Computed values

CuY₂LiSe₄ (space group P3m1)
functional: r2SCAN
formation energy: -1.7 eV/atom

BiCaBrCl (space group R3̄m)
functional: r2SCAN+rVV10
formation energy: -1.9 eV/atom

Zn₃Se₃·8H₂O (space group Imm2)
functional: r2SCAN+rVV10
formation energy: -1.0 eV/atom

BiCaTlF₆ (space group P6̄)
functional: HSE06
formation energy: -2.8 eV/atom

Mn2VO4 (space group I41/amd)
functional: r2SCAN+U
formation energy: -2.2 eV/atom

IrFeLaO₆ (space group P2₁/m)
functional: r2SCAN+U
formation energy: -1.9 eV/atom

NbI₄ (niobium(IV) iodide) (space group Cmc2₁)
functional: r2SCAN+D4
formation energy: -0.6 eV/atom
measured: formation enthalpy -260 kJ/mol

NbCrOF₅ (space group P1)
functional: r2SCAN+U
formation energy: -3.1 eV/atom

TcVBr₆ (space group P4₂/m)
functional: r2SCAN+U+rVV10
formation energy: -0.8 eV/atom

FeMgCaH₆ (space group P3̄m1)
functional: PBE
formation energy: -0.3 eV/atom

Ti₃C₂N (space group P3̄m1)
functional: r2SCAN
formation energy: -1.3 eV/atom

ReTeS (space group F-43m)
functional: r2SCAN
formation energy: -0.4 eV/atom

Mo₄K₂O₁₃ (space group P1̄)
functional: r2SCAN
formation energy: -2.2 eV/atom

AlGaLu₂O₆ (space group P2₁/c)
functional: r2SCAN
formation energy: -3.3 eV/atom

RuYPb₂O₆ (space group C2/m)
functional: r2SCAN
formation energy: -1.9 eV/atom

CrKI₃ (space group Pnma)
functional: r2SCAN
formation energy: -1.0 eV/atom

Be₂Ru₃Lu (space group P6/mmm)
functional: r2SCAN
formation energy: -0.2 eV/atom

Zr₂C (dizirconium carbide) (space group Pa3̄)
functional: PBE
formation energy: -0.3 eV/atom

BiPbLa₄ (space group I4mm)
functional: r2SCAN
formation energy: -0.8 eV/atom

Mg₂Sr₂LiN₃ (space group P3m1)
functional: r2SCAN
formation energy: -0.7 eV/atom

Ni₂CaGe₂ (space group I4/mmm)
functional: PBE
formation energy: -0.5 eV/atom

CuFe2O4 (space group R3m)
functional: r2SCAN
formation energy: -1.3 eV/atom
measured: CuFe2O4 (phase not stated): formation enthalpy -230.69 kcal/mol (single crystal, 298 K)

LuTlS₂ (space group R3̄m)
functional: HSE06+D3
formation energy: -1.7 eV/atom

Tl3U4O12 (space group P4/mmm)
functional: r2SCAN
formation energy: -2.9 eV/atom

C₄H₂S₄ (space group P1)
functional: rev-vdW-DF2
formation energy: 0.2 eV/atom

MgS₂ (space group Pbca)
functional: r2SCAN
formation energy: -1.1 eV/atom

Na2MnO4 (space group Fd-3m)
functional: r2SCAN
formation energy: -1.7 eV/atom
measured: Na2MnO4 (phase not stated): formation enthalpy -1.7116 eV/atom (298 K)

CsNbCl₆ (caesium hexachloroniobate(V)) (space group R3̄m)
functional: r2SCAN
formation energy: -1.8 eV/atom

wurtzite beryllia (space group P6₃mc)
functional: r2SCAN+rVV10
formation energy: -3.0 eV/atom
measured: formation enthalpy -598.7 kJ/mol (bromellite, 298 K)

TlCuHfS3 (space group Cmcm)
functional: r2SCAN
formation energy: -1.2 eV/atom

Ti₄Sr₃F₁₈ (space group P1̄)
functional: r2SCAN
formation energy: -3.8 eV/atom

ordered BiBr₀.₅Cl₂.₅ (space group P2₁/m)
functional: PBE
formation energy: -1.0 eV/atom